Simulation summary

Crystal; Space group; Theory; Lowest zone-center optical phonon frequency (negative if imaginary) [cm^-1]
CoNiAl2; Fm-3m; optB88-vdW; 188.1
ordered Sc0.5In0.25Al0.25N; P2/m; SevenNet-l3i5 (machine-learned potential); 90.73